We ran PBEsol on the band of the Al-Cl stretch of Cl bonded to Al (one mode per cell) at the reacting site after the step HfCl4 → HfCl3* + Cl* on clean Al(111) surface (cell covering 1.1 square nanometres) (remark: such values missed their lab check in r2SCAN+rVV10; the product may have lower forms) and found that its harmonic wavenumber is 424 cm⁻¹. We ran r²SCAN+rVV10 on one triplet O2 molecule in a-C:H network whose H atomic fraction is 36% (represented by C₉₆H₅₄) (passing through the 17-membered carbon ring at one cell's bottleneck, centered 1.63 Å from the nearest atom of the glass before gas insertion, closest approach O to H 1.96 Å) (remark: not checked against measurements; the glass is a bond-switching model; the search can miss sites where the gas takes an electron or reacts; a lower path may be missing) and found that its Ea for permeation (highest transition state on the easiest route through the glass vs. the free gas) is 1.36 eV, its ETS − E_min for diffusion (TS: highest point of the easiest path through the glass, min: lowest-energy site) is 1.64 eV and its ZPE correction to the permeation barrier is 0.05 eV. We ran r2SCAN on an O atom (bonded to 1 In, 1 Ga and 1 Zn; 2.76 Å from the defect) at an O vacancy holding two H (charge 0; as two H on metals; the missing O was bonded to 1 In and 3 Zn; nearest metals Zn at 1.9 Å, In at 2.0 Å, Zn at 2.1 Å, Zn at 2.9 Å and Zn at 3.1 Å) in low-density amorphous structure of InGaZnO₄ at 4.75 grams per cubic centimetre (remark: not checked against measurements; a learned potential made the glass; with the core hole its sign may differ) and found that its initial-state O 1s binding energy relative to the average for oxygen in the defect-free film is 0.02 eV and its initial-state oxygen 1s core-electron binding energy minus that of the same atom without the defect is -0.09 eV. When cyclo[CH(SiH₃)CHCHCHCH]* to cyclo[CH(SiH₂)CHCHCHCH]* + H* over Ru/Si-terminated CsCl-type RuSi(110) is calculated with optB88-vdW//rev-vdW-DF2 (remark: the same calculation in rev-vdW-DF2 missed its lab check; it probably has a faster way to split), the transition-state energy relative to the adsorbed reactant is 0.28 eV and the TS energy vs. gas-phase reactant is -1.85 eV. When Ru solute in tantalum disilicide (TaSi₂) [P6₂22, no. 180] (rich limits from the elemental reference phases or the onset of spontaneous vacancy formation, neglecting secondary compound phases) is calculated with RPBE on r²SCAN geometries (remark: the same calculation in r2SCAN missed its lab check; this route is in doubt), the activation energy for Ta-vacancy-mediated diffusion at equilibrium under Ta-rich conditions, referenced to the most stable site is 8.29 eV and the equilibrium activation energy for diffusion by the Ta vacancy mechanism, relative to its most stable site (Si-rich limit) is 6.92 eV. We ran ωB97M-V//ωB97X-D3(BJ) on the unimolecular decomposition of CdO⁻ to Cd and O⁻ in vacuum (remark: not checked against measurements) and found that its dissociation energy (T = 0 K) is 1.41 eV. When (cyclopentadienyl)trimethoxohafnium adsorbed on a full inhibitor layer of acetylacetone (enol) (bound by Hacac + NH2* → C5H7O2* + NH3; 3.4 per nm²) on NH₂/NH-terminated amorphous Si₃N₄ (4.3 NH₂/nm², 4.3 NH/nm²) (cell footprint 1.16 nm²) is calculated with HSE06-D3(BJ)//r²SCAN+rVV10 (remark: not checked against measurements; one patch of a glass that a learned potential made; the slab has a lower form), the molecular E_ads, negative for exothermic adsorption is -0.88 eV. When polar orthorhombic (Pca21) HfO2 with Ba on 3.12% of the cation sites and compensating vacancies on 1.56% of the O sites (clamped to the polar phase's (111) plane at +2% biaxial strain, in its own lowest orientation, one quasi-random Hf31BaO63 cell) is calculated with r2SCAN (remark: not checked against measurements), the minimum pseudocubic lattice parameter is 5.075 angstrom, the pseudocubic lattice parameter bpc, with apc ≤ bpc ≤ cpc is 5.118 angstrom and the longest pseudocubic lattice constant is 5.320 angstrom. We ran harmonic transition-state theory on r²SCAN+rVV10//rev-vdW-DF2 on the surface reaction Mo(C₂H₅)F₅_ads → Mo(C₂H₄)F₅_ads + H_ads on single-crystal Mo(110) (remark: the same calculation in rev-vdW-DF2 missed its lab check on barriers; only an estimate, as no saddle converged; a reactant or product has no intact minimum) and found that its log10 kb (s⁻¹ per site, unit coverages) at 300 °C is 4.2. We ran scalar-relativistic r²SCAN on a two-atom system of uncharged Ar and Zr in free space (lowest electronic state found, positive when Zr carries the partial positive charge) and found that its dipole moment at R = 1.2 Å is -0.54 D, its dipole moment at R = 1.3 Å is 0.11 D, its dipole moment at R = 1.4 Å is 0.29 D, its dipole moment at R = 1.5 Å is 0.21 D, its dipole moment at R = 1.6 Å is -0.68 D and its dipole moment at R = 1.8 Å is -1.32 D. We ran CCSD(T) with measured sublimation enthalpies and rev-vdW-DF2's formation energy of the solid on the reaction of gaseous MoF₆ with 7/4 Si₂H₆(g) to give solid MoSi₂, 3/2 SiF₄(g) and 21/4 H₂(g) and found that its reaction enthalpy at 298 K is -11.56 eV. We ran r²SCAN+rVV10 on yttrium-doped monoclinic ZrO₂, S.G. P21/c, 6.25% cation-site doping, O-site vacancies 1.56% compensating and 3.12% uncompensated (fully relaxed, single Zr₃₀Y₂O₆₁ SQS) and found that its Y effective coordination number is 6.8, its mean bond length at Y sites is 2.269 angstrom, its Zr effective coordination number is 6.3, its mean bond length at Zr sites is 2.135 angstrom, its O effective coordination number is 3.4 and its mean bond length at O sites is 2.142 angstrom.